PBEsol on HSE06 geometries predicts that Fe_i in Si-I (charge +1, spin 3/2, about C3v symmetry, nucleus: Si with 4 Si at 2.33 to 2.39 Å and 1 Fe at 2.47 Å, 2.47 Å from the atom with the most spin) (remark: the isotropic part lacks core polarization) has a ²⁹Si isotropic hyperfine coupling constant of 1.25 MHz and a ²⁹Si anisotropic hyperfine parameter b (with A∥ = a + 2b) of 1.14 MHz.
HSE06 predicts that Mn_Si in 4H-SiC (4H polytype, charge -1, spin 2, on the quasi-cubic site of Si, about Cs symmetry, nucleus: Si with 4 C at 1.83 to 1.90 Å, 3.09 Å from the atom with the most spin, mean of 2 alike, the lower in isotropic coupling's size of 2 such) (remark: the isotropic part lacks core polarization) has a ²⁹Si isotropic hyperfine coupling constant of -5.83 MHz and a ²⁹Si anisotropic hyperfine parameter b (with A∥ = a + 2b) of -0.56 MHz.